DFT results

formula; space group; case; theory; remark; result
perovskite SrHfO3 with 2 interstitial H and 1 Sr vacancy in 8 formula units; -; lowest arrangement found, stress-free, space group Pm, pseudocubic axes a ≤ b ≤ c; r2SCAN+rVV10; not checked against measurements; "lattice parameter a 4.046 Å; b-axis lattice constant 4.082 Å; lattice parameter c 4.096 Å; Vf.u. 67.64 Å³; average cation–anion–cation bond angle between linked octahedra 156.8 deg; maximum deviation from 90° of the angles between lattice vectors 0.1 deg"
amorphous Ga-Zn mixed oxide with a molar Ga-to-Zn ratio of 1:5; -; "Zn atom (bonded to 4 O; 2.75 Å from the defect) at interstitial H (charge -1; as H on metal; nearest metals Zn at 1.6 Å, Zn at 2.7 Å, Zn at 2.8 Å, Zn at 3.0 Å and Zn at 3.2 Å)"; r2SCAN; "not checked against measurements; a learned potential made the glass; usually not the lowest form at this charge; includes a lasting rearrangement of the glass; without the cell's charged background, about 0.2 eV higher per unit of positive charge; with the core hole its sign may differ"; "Zn 1s binding energy shift in the initial-state approximation, relative to the Zn mean in the pristine film 0.24 eV; defect-induced initial-state shift in the Zn 1s binding energy of the same atom -0.03 eV"
a-InGaZnO4; -; O atom (bonded to 3 In at 2.05 to 2.19 Å), pristine, quenched model 4; r2SCAN with semicore states; "such values missed their lab check; a learned potential made the glass"; ¹⁷O C_Q 5.05 MHz
clean C54-TiSi2(001) surface; -; "reaction [C4H9S]* + MoCl5 → Cl* + [C4H9S]MoCl4 at a full inhibitor layer of butanethiol (bound by BuSH → C4H9S* + H*; 5.1 per nm²), 1.57 nm² surface unit cell"; r2SCAN+rVV10; "not checked against measurements; from a constrained structure, not a true saddle; other bonds change too; the slab has a lower form"; ETS relative to the separated reactants -0.43 eV
lanthanum and tantalum co-doped o-HfO2 (Pbcn), dopant contents 3.12% La and 3.12% Ta of cation sites; -; zero stress, one Hf30LaTaO64 special quasirandom structure (SQS); r2SCAN+rVV10; -; unit-cell volume per cation site 36.66 Å³
Al3Sc; Pm-3m; free-standing 0.71 nm thick (111) film, 3 atomic layers, with 3.5 Cl atoms/nm² adsorbed in an ordered layer on the top face; PBEsol on rescaled r2SCAN geometries; this method missed its lab check on elements' work functions; WF (avg. of top and bottom faces) 4.37 eV
gaseous Ti(nBu)Cl3; -; -; PBE0-D3(BJ); -; "distance from the central Ti to the ligand C atom 2.020 Å; distance from the central Ti to the ligand Cl atom 2.183 Å; intrinsic atomic orbital (IAO) charge of the central Ti atom 1.24 e; QTAIM atomic charge q(Ti) at the central atom 2.00 e"
α-Al2O3; R-3c; interstitial O next to interstitial O, charge -2, atom: O with 4 Al at 1.86 to 1.91 Å and 5 O at 2.22 to 2.39 Å, part of the defect; HSE06 ΔSCF on r2SCAN geometries; such values missed their lab check; O 1s core-level shift (CLS) referenced to the ideal bulk crystal -2.06 eV